| formula | symmetry | functional | enthalpy of formation [eV per atom] |
|---|---|---|---|
| Li4BaBi2 | R-3m | r²SCAN+rVV10 | -0.81 |